Computed values

[hybrid DFT (HSE06)] N-incorporated SiO2 on Si(001), Si atom (bonded to 1 F at 1.58 Å and 3 O at 1.61 Å; bonded to the added F; 5.7 Å into the amorphous SiO2 from the other interface) at a Si dangling bond (backed by three O) with added F (charge 0; 5.6 Å into the amorphous SiO2 from the interface) in a stack (remark: one small model of the interface): silicon partial atomic charge (IAO scheme, ground state) = 1.89 e
[binary-encounter-Bethe (BEB) theory on G0W0 levels//ωB97X-D3(BJ)] gaseous ZrH(iPr)3, name: hydridotriisopropylzirconium (remark: not checked against measurements): total ionization cross section at an incident electron energy of 8 eV = 0.000621 Å², total ionization cross section at an incident electron energy of 10 eV = 1.30 Å², total ionization cross section at an incident electron energy of 12 eV = 2.94 Å², total ionization cross section at an incident electron energy of 15 eV = 6.76 Å², total ionization cross section at an incident electron energy of 20 eV = 14.6 Å², total ionization cross section at an incident electron energy of 30 eV = 25.3 Å²
[hybrid DFT (HSE06)] cubic gallium(III) phosphide, complex of Si at the Ga position and a Ga vacancy (Si_Ga–V_Ga), energetically preferred configuration in each charge state (remark: not checked against measurements): shift of the defect formation energy on -1.5% hydrostatic volume change, q = -1, Fermi level pinned at the valence band maximum = -137 meV, shift of the defect formation energy on +1.5% hydrostatic volume change, q = -1, Fermi level pinned at the valence band maximum = 114 meV, change in defect formation energy at +2% biaxial strain in the (001) plane, most favorable orientation, charge state -1, Fermi level at the VBM = -34 meV, strain-induced shift in formation energy for the lowest-energy defect orientation, uniaxial stress along [110], -1% strain, q = -1, EF = E_VBM = -150 meV, strain-induced shift in formation energy for the lowest-energy defect orientation, uniaxial stress along [110], +1% strain, q = -1, EF = E_VBM = -24 meV
[DFT (PBEsol)] Ga at the coincidence interface of Cu(111) with β-Si3N4(0001), one solute atom per 0.50 nm², matched at 9:1 surface cells, rotated by 0°, Si3N4 strained by -0.3% and -0.3% (remark: the same calculation in r2SCAN missed its lab check; an idealized interface, with no sites tried inside the Si3N4; the fracture surfaces are metastable; the conductor would break within itself first): Rice-Wang strengthening energy per solute atom (positive = strengthening, negative = embrittling), solute remaining on the Cu surface = -0.38 eV